First-principles data

compound & symmetry & method & remark & result \\
\hline
Sc$_{2}$Fe intermetallic & P$\bar{1}$, triclinic & r2SCAN & the magnetic order is undecided & net magnetization 0.00 μB/atom \\
ordered GaAs$_{0.875}$P$_{0.125}$ & F$\bar{4}$3m, cubic & G₀W₀@r²SCAN & - & G0W0 onset of fast impact ionisation for electrons 5.7 eV; computed E$_{g}$ (G0W0, as used in the ionization rates) 1.61 eV; fast impact ionisation onset E$_{onset}$ for holes (G₀W₀) 5.5 eV; G0W0 electron lifetime at 15 eV above the CBM 0.55 fs \\
NiPd3O6 & Pmc21 & r²SCAN+U & - & shear modulus 52 GPa; modulus of elasticity 142 GPa \\
HfSn(BO3)2 & R-3 & HSE06 & - & computed E$_{g}$ (direct) 4.90 eV; computed electronic band gap E$_{g}$ with SOC included 4.76 eV; mass per unit volume 5.68 g/cm3; signed distance to the hull of all other phases (positive above) 67 meV/atom \\